Simulation summary

## anatase TiO2 (space group I41/amd), Fe on Ti's site, charge 0, spin 2, about D2d symmetry, nucleus: Ti with 6 O at 1.89 to 2.01 Å, 3.78 Å from the atom with the most spin, mean of 4 alike
DD-PBE0 on HSE06 geometries results
remark: not checked against measurements; the sign means little, as η is near 1
C_Q(⁴⁷Ti): -6.70 MHz